Computed values

According to DFT-LDA, Al6PSb5 (space group Pmm2) has a calculated band-gap energy of 0.64 eV.